DFT results

## reduced-density amorphous InGaZnO₄ (ρ = 4.75 g cm⁻³), 24 Ga atoms, defect-free, melt-quenched sample 3
LAK on r2SCAN geometries results
remark: such values missed their lab check; a learned potential made the glass
mean size of the quadrupole coupling C_Q of ⁷¹Ga (over all): 16.3 MHz
mean size of the quadrupole coupling C_Q of ⁷¹Ga (over the 23 bonded to 4 O): 16.3 MHz

## a-In–Ga–Zn–O with cation ratio In:Ga:Zn = 1:3:2, 36 Ga atoms, defect-free, melt-quenched sample 5
DFT-r2SCAN results
remark: such values missed their lab check; a learned potential made the glass
mean size of the quadrupole coupling C_Q of ⁷¹Ga (over all): 14.8 MHz
mean size of the quadrupole coupling C_Q of ⁷¹Ga (over the 28 bonded to 4 O): 15.4 MHz
mean size of the quadrupole coupling C_Q of ⁷¹Ga (over the 7 bonded to 5 O): 13.1 MHz